First-principles data

Nb₂CN (R3̄m); r2SCAN; lattice parameter along the a axis: 3.150 Å; length of lattice vector c: 15.46 Å; crystal density: 7.942 g cm⁻³; average nearest-neighbor distance: 2.201 Å
V₃Te₂Se (P6̄m2); PBEsol; lattice parameter along the a axis: 3.514 Å; length of lattice vector c: 10.45 Å; crystal density: 7.234 g cm⁻³; average nearest-neighbor distance: 2.605 Å
karelianite (V₂O₃); LDA; magnetic moment per atom: 0.37 μ_B/atom
GeC (R3̄m); PBE; single-crystal elastic constant C13: 29.07 GPa; single-crystal elastic constant C33: 390.8 GPa; single-crystal elastic constant C44: 94.93 GPa
GeSi₁₁ (P3m1); SevenNet-l3i5 (machine-learned potential) (remark: without LO-TO splitting); highest phonon wavenumber at q = 0 (without LO–TO splitting): 437 cm-1
TlGaO2 (Fd-3m), at 5 GPa; r2SCAN; cell volume per atom: 17.2 Å³/atom
Pt₂PdNiSi₄ (Pm); PBE; formation enthalpy: -0.60 eV atom⁻¹
Sc₃V₃Tl₂C₂ (P4̄m2), (110) in-plane biaxial strain of +1%; LDA; magnetic moment per atom: 0.29 μ_B/atom